First-principles data

Within DFT (PBEsol), FeSi-type AlPd (+2% (001) biaxial strain) is found to have a volume of 14.6 Å³/atom.